Task: estimate the DFT (r2SCAN) result for a single layer of SnS-type GeSe (at +4% strain along the armchair axis with the other axis held, in a form with no polar shift, on the polar form's lattice) (remark: not checked against measurements).
Answer: relative energy (polar phase set to zero) 975.75 meV per 4-atom cell

Task: estimate the HSE06 on r2SCAN+rVV10 geometries result for a single layer of SnS-type GeS (εxx = εyy = +4%, non-polar configuration with a and b of the polar phase) (remark: not checked against measurements).
Answer: relative energy (polar phase set to zero) 988.32 meV per 4-atom cell

Task: estimate the r2SCAN+rVV10 result for monolayer SnS in the SnS-type structure (at +2% strain along the zigzag axis with the other axis held, in a form with the cell's two metals shifted opposite ways, on the polar form's lattice) (remark: not checked against measurements).
Answer: relative energy (polar phase set to zero) 74.46 meV per 4-atom cell

Task: estimate the DFT-LDA result for an SnS-type monolayer of SnTe (at +4% strain along the zigzag axis with the other axis held, in a form with the polar displacement turned along the zigzag axis, on the polar form's lattice) (remark: not checked against measurements; the polar form is unstable).
Answer: relative energy (polar phase set to zero) -9.20 meV per 4-atom cell